{"compound": "MnPt4Pd3", "space_group": "#139", "method": "MACE-MPA-0 (machine-learned potential)", "elastic stiffness coefficient c44 [GPa]": 88.81, "VRH Poisson's ratio": 0.347, "polycrystalline longitudinal sound velocity [km s⁻¹]": 4.330, "polycrystalline transverse sound velocity [km s⁻¹]": 2.096, "Debye temperature from elastic constants [K]": 282.5}